Simulation summary

Formula; Symmetry; System; Theory; Remark; γ_surf [J m-2]
AgCd3; Pm-3m; (221) surface; r2SCAN; -; 0.55
NaGa3SnP4; P3m1; (10-13) surface; r²SCAN+rVV10; may be polar; 1.03